Compound	Symmetry	Theory	Remark	net magnetic moment μ [μ_B/atom]
SrCeGd11Cu3O24	P-1	HSE06	the magnetic order is undecided	0.17
Au4Li5	P-3m1	LDA	-	0.00
AgHg3	Cmcm	r2SCAN	-	0.00
ThCo3	Cmcm	r2SCAN	-	1.06
B4N4NiPd3Sr4	Pm	r2SCAN	-	0.00
CaF2H4N2Zn	Cmcm	HSE06	-	0.00
Th2P2Te	Pnma	r2SCAN	-	0.00
Co8Mn7CrS16	P-4	r2SCAN	the magnetic order is undecided	0.66
B3N7Na12	P1	r2SCAN	-	0.00
LiNi8Ga3O16	Pm	r2SCAN+U	-	0.21
Br2CuOY	Cmme	r2SCAN	-	0.00
As3MgZn3	Imm2	r2SCAN	-	0.00